Simulation summary

Task: estimate the DFT-r2SCAN result for ordered CuIn$_{0.5}$Al$_{0.5}$Se$_{0.5}$S$_{1.5}$ [P1].
Answer: shear modulus 30 GPa and Young's modulus 80 GPa

Q: What does DD-r²SCANH with spin-orbit coupling give for Hf$_2$ZrN$_4$ [C2/m]?
A: The excess of the least direct gap over the band gap by DD-r2SCANH is 0.03 eV.

Q: What does DFT-r2SCAN give for an YMg$_8$Cu$_4$(112) slab [I4/mmm]?
A: The surface energy is 1.02 J/m2.

Task: estimate the DFT-HSE06 result for Sr$_6$Y$_2$Al$_4$O$_{15}$ [C2].
Answer: computed least direct gap 5.80 eV

Task: estimate the DFT-r2SCAN result for YCo3Ni2 [P6/mmm].
Answer: largest atomic moment 1.87 μB, magnetisation 0.83 T, size of the spin polarisation at Fermi level 65 % and lead of parallel spins over the best other order 44 meV per magnetic atom

Q: What does DFT-r2SCAN give for the (11-21) surface of CaY2Ga6 [P6/mmm]?
A: The work function is 4.02 eV.

Task: estimate the a hydrogen-like model (on r²SCAN+rVV10's band mass) result for F on Te's site in BiInTe3 [P21/m] (remark: a hydrogen-like estimate).
Answer: defect's deepest level by HSE06, from the nearer band edge 0.01 eV and F's donor level below the conduction-band bottom, by HSE06 0.01 eV

Task: estimate the DFT-r2SCAN result for a neutral Sb vacancy in PdSb2 [Pa-3].
Answer: change of the net moment by a vacancy 0.00 μB

Task: estimate the DFT-r2SCAN result for a Sc$_5$S$_7$(001) slab [C2/m].
Answer: surface energy 0.54 J/m2

Task: estimate the r²SCAN+rVV10 result for Nb$_4$CuSi [P4/mcc].
Answer: volume 16.1 Å³/atom

Task: estimate the DFT-r2SCAN result for CuRhTe4 [P2/m].
Answer: energy of formation -0.26 eV/atom

Experimentally, NbS2 (phase not stated) has a formation enthalpy of -356 kJ/mol (298.15 K).
Task: estimate the rev-vdW-DF2 result for 3R-NbS$_2$.
Answer: energy of formation -1.13 eV/atom